Calculated properties

We ran r²SCAN+D3(BJ) on orthorhombic WNb₂VSe₈ in Pmm2 (remark: doubtful) and found that its net magnetic moment μ is 0.2 μB per atom.
When triclinic V₃Se₄ in P1̄ (uniaxial strain ε = -0.75% along [001]) is calculated with DFT-r2SCAN (remark: doubtful: it relaxed to a cell whose proportions differ from the given one's by over 8%), the net magnetic moment μ is 0.6 μB per atom.